r²SCAN run on WB₄ (Immm, no. 71) finished: calculated electronic band gap = 0.00 eV
HSE run on Cd₂HgSSe₂ (I-4m2, no. 119), (100) surface, 4.3 Å film finished: calculated electronic band gap = 2.40 eV
BLYP run on ZrRh (Cmcm, no. 63) finished: calculated electronic band gap = 0.00 eV [measured: ZrRh (phase not stated): band gap 0 eV (a metal, no gap)]
HSE run on Ga₃AlBAs₅ (Cm, no. 8) finished: calculated electronic band gap = 1.28 eV
HSE run on BaO, (10-10) film, about 8 Å thick, with Sr for the outermost Ba finished: calculated electronic band gap = 2.72 eV
BEEF-vdW run on Mg4AgGa5 (P4/mmm) finished: calculated electronic band gap = 0.00 eV
HSE run on Sr2In3Bi2 (C2/m), (110) surface, 4.7 Å film finished: calculated electronic band gap = 0.00 eV
r2SCAN+SOC run on Ir₅Rh₄ (I4/mmm, no. 139), (100) surface, 12.1 Å film finished: calculated electronic band gap = 0.00 eV
r²SCAN run on Ta₂SnSe₄ (Imm2, no. 44), (100) surface, 6.8 Å film finished: calculated electronic band gap = 0.00 eV
HISS run on Mg3TiNi4 (P4/mmm) finished: calculated electronic band gap = 0.00 eV
SCAN+rVV10 run on Sc2Pt4Zn3 (C2/m) finished: calculated electronic band gap = 0.00 eV
HISS run on ZrNb2C2, (100) film, about 10 Å thick (on the ordered crystal's own axes), with Ge for the outermost C finished: calculated electronic band gap = 0.00 eV
optB86b-vdW run on CoWP₂ (P6₃/mmc, no. 194), (11-20) surface, 8.2 Å film finished: calculated electronic band gap = 0.00 eV
HISS run on B₇N₄P₃ (Cm, no. 8), 2D sheet, 1 layer finished: calculated electronic band gap = 2.59 eV
HSE run on La₄BBrCl₄ (C2/m, no. 12), (010) surface, 8.2 Å film finished: calculated electronic band gap = 0.00 eV
HISS run on IrSn₂, (311) thin film, about 8 Å thick finished: calculated electronic band gap = 0.00 eV